r2SCAN+rVV10 gives rhombohedral NbVF6 (R-3, #148) an energy of formation of -3.21 eV per atom.

r2SCAN+rVV10 gives Rb3MgH5 (I4/mcm) an energy of formation of -0.32 eV per atom.

r²SCAN predicts that hexagonal Lu2Mn3Ru (P63/mmc, #194) has an energy of formation of -0.26 eV per atom.

HSE06 gives tetragonal RbSiF5 (I-4, #82) an energy of formation of -3.23 eV per atom.